First-principles data

the reaction CH3CH2I* → CH2CH2I* + H* on Mo(110) precovered with 2.9 (CH3)3CN per nm², 1.75 nm² cell / RPBE//rev-vdW-DF2 (remark: the barrier may be too high, as the path starts above the reactants' lowest state; the path may rise further; any barrier to entering the layer is left out; only an estimate, as no saddle converged; further bonds break past the saddle) / energy of the transition state relative to the gas-phase reactant 1.69 eV
elementary step N2H4* ⟶ NH2NH* + H* on a Ru(0001) surface precovered with 1,5-cyclooctadiene at 1.3 nm⁻², 1.59 nm² cell, cod: 1,5-cyclooctadiene / RPBE//rev-vdW-DF2 (remark: any barrier to entering the layer is left out) / energy of the transition state relative to the gas-phase reactant 0.47 eV
elementary step SiH(CH3)3* ⟶ Si(CH3)3* + H* on an Ir(111) surface precovered with hexafluoroacetylacetonate at 1.9 nm⁻², 1.61 nm² cell, hfac: hexafluoroacetylacetonate / rev-vdW-DF2 (remark: this method missed its lab check on clean surfaces' barriers; any barrier to entering the layer is left out) / energy of the transition state relative to the gas-phase reactant -0.58 eV
reaction Rh(C2H4)2(Cp)* → Rh(cyclo[CCHCHCHCH])(C2H4)2* + H* on Rh(100) / rev-vdW-DF2 (remark: this method missed its lab check; the barrier may be far too high, as the path may not begin at the reactant's lowest pose) / energy of the transition state relative to the gas-phase reactant -2.97 eV